Computed values

PBEsol ΔSCF on r²SCAN+rVV10 geometries predicts that a surface Rh atom (bonded to 9 Rh, and to C of the adsorbate; 0.1 Å above the adsorbate-free surface's top heavy atom) beside reacted GaEt3 (split into C2H5Ga (on Rh) and 2 × C2H5 (on Rh)) on bare Rh(111) (coverage 1.01 per nm²) (remark: its lab check passed, but had no case like this; other products may be lower) has a core-level Rh 3d5/2 binding energy (from the Fermi level, calibrated to one measured line) of 307.02 eV and a core-level Rh 3d5/2 binding-energy shift (relative to the substrate's own line) of -0.20 eV.